Computed values

TiIr (Cmcm, orthorhombic) was studied in AM05, where its electronic DOS in a window of about ±0.2 eV centered on the Fermi energy equals 0.875 states/eV per atom and its relative energy vs. the Cmmm polymorph equals 5.79 meV atom⁻¹. Within BEEF-vdW, Ga2TeSe (R-3m) (+3% shear strain between [11-20] and [1-100]) is found to have an electronic DOS in a window of about ±0.2 eV centered on the Fermi energy of 0.474 states/eV per atom, a mean Fermi speed of 8.087 10⁵ m/s, an E(ε) − E(0) of 1.537 meV atom⁻¹ and a τ of 0.594 GPa. GaAl3N3P (Cm, monoclinic) (+3% equibiaxial strain in (010)) was studied in M11-L, where its electronic DOS in a window of about ±0.2 eV centered on the Fermi energy equals 0.064 states/eV per atom. PdAuAgIn (I-4m2, tetragonal) (-3.6% equibiaxial strain in (100)) was studied in r2SCAN+SOC, where its electronic DOS in a window of about ±0.2 eV centered on the Fermi energy equals 0.335 states/eV per atom, its mean Fermi speed equals 10.60 10⁵ m/s, its E(ε) − E(0) equals 18.48 meV atom⁻¹ and its mean in-plane normal stress in the tension-positive convention equals -5.526 GPa. Within rVV10, TiMoReS6 (Cm, monoclinic) (pressurized to 4.5 GPa) is found to have an electronic DOS in a window of about ±0.2 eV centered on the Fermi energy of 0.207 states/eV per atom. Within OFR2, CsCl-type LuZn is found to have an electronic DOS in a window of about ±0.2 eV centered on the Fermi energy of 0.738 states/eV per atom, a mean Fermi speed of 4.683 10⁵ m/s, a Drude plasma energy ħω_p averaged over directions of 5.001 eV and a ρ × λ (directional average) of 10.71 10⁻¹⁶ Ω m². ScRu3B2 (P6/mmm, hexagonal) (cell parameters taken from LuRu3B2) was studied in r2SCAN+SOC, where its electronic DOS in a window of about ±0.2 eV centered on the Fermi energy equals 0.619 states/eV per atom. Within LDA, TiNiCuZn (F-43m) is found to have an electronic DOS in a window of about ±0.2 eV centered on the Fermi energy of 0.784 states/eV per atom and a mean Fermi speed of 2.936 10⁵ m/s.